We ran LAK ΔSCF on r²SCAN geometries on the nearest metal to an H on metal at an O vacancy holding one H (charge -1; with two electrons trapped on metals) in amorphous InGaZnO4 cooled from the melt at 3 K/ps (remark: not checked against measurements; a learned potential made the glass; most sites may ionize in a larger cell; most sites are probably less stable than at charge +1) and found that its site-to-site variation (1σ) in the In 3d core-level shift across the 5 sites where the atom in question is In is 0.31 eV.

When the nearest metal to an H on metal at interstitial H (charge -1) in a-InZnO (In:Zn = 5:1) is calculated with r²SCAN ΔSCF (remark: not checked against measurements; a learned potential made the glass; some sites include a lasting rearrangement of the glass; most sites probably have a lower form), the site-to-site variation (1σ) in the In 3d core-level shift across the 7 sites where the atom in question is In is 0.36 eV.

We ran HSE06 ΔSCF on r²SCAN geometries on a metal with a share of the trapped electrons at an O vacancy holding one H (charge -1; with two electrons trapped on metals) in amorphous form of In2O3 (remark: not checked against measurements; a learned potential made the glass; most sites may ionize in a larger cell; some sites include a lasting rearrangement of the glass; most sites are probably less stable than at charge +1) and found that its site-to-site variation (1σ) in the In 3d core-level shift across the 5 sites where the atom in question is In is 0.24 eV.

We ran LAK ΔSCF on r²SCAN geometries on the metal atom (of those within 4 Å) whose 1s level changes most at interstitial H (charge +1) in non-crystalline In–Ga–Zn oxide with [In]:[Ga]:[Zn] = 3:1:1 (remark: not checked against measurements; a learned potential made the glass; some sites include a lasting rearrangement of the glass) and found that its site-to-site variation (1σ) in the In 3d core-level shift across the 11 sites where the atom in question is In is 0.16 eV.

When the nearest metal to an H on metal at an O vacancy holding two H (charge +2) in non-crystalline In–Ga–Zn oxide with [In]:[Ga]:[Zn] = 4:2:3 is calculated with r²SCAN ΔSCF (remark: not checked against measurements; a learned potential made the glass), the site-to-site variation (1σ) in the In 3d core-level shift across the 4 sites where the atom in question is In is 0.24 eV.

We ran HSE06 ΔSCF on r²SCAN geometries on the nearest metal to an H on metal at an O vacancy holding one H (charge +1) in a-InGaO (In:Ga = 3:1) (remark: not checked against measurements; a learned potential made the glass; some sites include a lasting rearrangement of the glass) and found that its site-to-site variation (1σ) in the In 3d core-level shift across the 5 sites where the atom in question is In is 0.11 eV.

We ran LAK ΔSCF on r²SCAN geometries on a metal with a share of the trapped electrons at an O vacancy holding one H (charge -1; with two electrons trapped on metals) in non-crystalline In–Ga–Zn oxide with [In]:[Ga]:[Zn] = 2:1:3 (remark: not checked against measurements; a learned potential made the glass; some sites may ionize in a larger cell; some sites include a lasting rearrangement of the glass; most sites are probably less stable than at charge +1) and found that its site-to-site variation (1σ) in the In 3d core-level shift across the 8 sites where the atom in question is In is 0.19 eV.

We ran LAK ΔSCF on r²SCAN geometries on a metal with a share of the trapped electrons at an O vacancy holding one H (charge -1; with two electrons trapped on metals) in amorphous In-Ga-Zn oxide (In:Ga:Zn = 1:4:1) (remark: not checked against measurements; a learned potential made the glass; some sites include a lasting rearrangement of the glass; most sites are probably less stable than at charge +1) and found that its site-to-site variation (1σ) in the In 3d core-level shift across the 4 sites where the atom in question is In is 0.39 eV.

We ran LAK ΔSCF on r²SCAN geometries on a metal with a share of the trapped electrons at an O vacancy holding one H (charge -1; with two electrons trapped on metals) in non-crystalline In–Ga–Zn oxide with [In]:[Ga]:[Zn] = 3:1:2 (remark: not checked against measurements; a learned potential made the glass; most sites may ionize in a larger cell; some sites include a lasting rearrangement of the glass; most sites are probably less stable than at charge +1) and found that its site-to-site variation (1σ) in the In 3d core-level shift across the 16 sites where the atom in question is In is 0.33 eV.

We ran LAK ΔSCF on r²SCAN geometries on the nearest metal to an H on metal at an O vacancy holding one H (charge +1) in non-crystalline In–Ga–Zn oxide with [In]:[Ga]:[Zn] = 2:1:1 (remark: not checked against measurements; a learned potential made the glass; some sites include a lasting rearrangement of the glass) and found that its site-to-site variation (1σ) in the In 3d core-level shift across the 7 sites where the atom in question is In is 0.16 eV and its site-to-site variation (1σ) in the Zn 2p core-level shift across the 6 sites where the atom in question is Zn is 0.26 eV.